{"formula": "amorphous In-Ga-Zn oxide (In:Ga:Zn = 2:1:1)", "case": "O vacancy (charge +1; the missing O was bonded to 3 In and 1 Zn; nearest metals In at 2.0 Å, Zn at 2.1 Å, In at 2.3 Å, In at 2.3 Å and In at 3.7 Å)", "xc": "HSE06", "remark": "not checked against measurements; a learned potential made the glass; it may ionize in a larger cell", "energy relative to the mean of the two neighbouring charge states (positive if this form is never stable) [eV]": 0.46}
{"formula": "amorphous InGaZnO4 of low density (5.53 g/cm³)", "case": "O vacancy (charge +1; the missing O was bonded to 1 In, 1 Ga and 1 Zn; nearest metals Ga at 1.7 Å, Zn at 1.9 Å, In at 2.3 Å, Ga at 2.8 Å and Ga at 3.3 Å)", "xc": "HSE06", "remark": "not checked against measurements; a learned potential made the glass", "energy relative to the mean of the two neighbouring charge states (positive if this form is never stable) [eV]": 0.45}
{"formula": "amorphous In-Ga-Zn-O (In:Ga:Zn = 1:2:1)", "case": "O vacancy (charge +1; the missing O was bonded to 3 Ga; nearest metals Ga at 1.8 Å, Ga at 1.8 Å, Ga at 2.4 Å, Ga at 3.3 Å and Zn at 3.4 Å)", "xc": "HSE06", "remark": "not checked against measurements; a learned potential made the glass", "energy relative to the mean of the two neighbouring charge states (positive if this form is never stable) [eV]": 0.63}
{"formula": "amorphous In-Ga-Zn-O (In:Ga:Zn = 3:1:2)", "case": "O vacancy (charge +1; the missing O was bonded to 1 In, 1 Ga and 2 Zn; nearest metals Ga at 1.9 Å, Zn at 2.0 Å, Zn at 2.4 Å, In at 2.6 Å and In at 3.4 Å)", "xc": "HSE06", "remark": "not checked against measurements; a learned potential made the glass", "energy relative to the mean of the two neighbouring charge states (positive if this form is never stable) [eV]": 0.71}
{"formula": "amorphous GaZnO_x (Ga/Zn = 1/5)", "case": "O vacancy (charge +1; the missing O was bonded to 4 Zn; nearest metals Zn at 1.5 Å, Zn at 2.0 Å, Zn at 2.0 Å, Zn at 2.9 Å and Zn at 3.5 Å)", "xc": "HSE06", "remark": "not checked against measurements; a learned potential made the glass", "energy relative to the mean of the two neighbouring charge states (positive if this form is never stable) [eV]": 0.23}
{"formula": "amorphous GaZnO_x (Ga/Zn = 5/1)", "case": "O vacancy (charge +1; the missing O was bonded to 3 Ga; nearest metals Ga at 1.6 Å, Ga at 1.7 Å, Ga at 2.6 Å, Ga at 3.3 Å and Ga at 3.4 Å)", "xc": "HSE06", "remark": "not checked against measurements; a learned potential made the glass; the structure isn't a minimum in HSE06", "energy relative to the mean of the two neighbouring charge states (positive if this form is never stable) [eV]": 2.06}
{"formula": "amorphous In-Ga-Zn oxide (In:Ga:Zn = 1:3:6)", "case": "O vacancy (charge +1; the missing O was bonded to 1 In, 1 Ga and 1 Zn; nearest metals Ga at 2.1 Å, In at 2.1 Å, Zn at 2.5 Å, Zn at 3.2 Å and Ga at 3.4 Å)", "xc": "HSE06", "remark": "not checked against measurements; a learned potential made the glass", "energy relative to the mean of the two neighbouring charge states (positive if this form is never stable) [eV]": 0.78}
{"formula": "amorphous In-Ga-Zn-O (In:Ga:Zn = 4:2:3)", "case": "O vacancy (charge +1; the missing O was bonded to 1 In, 1 Ga and 1 Zn; nearest metals Ga at 1.7 Å, In at 2.0 Å, Zn at 2.3 Å, In at 3.2 Å and Zn at 3.4 Å)", "xc": "HSE06", "remark": "not checked against measurements; a learned potential made the glass", "energy relative to the mean of the two neighbouring charge states (positive if this form is never stable) [eV]": 0.65}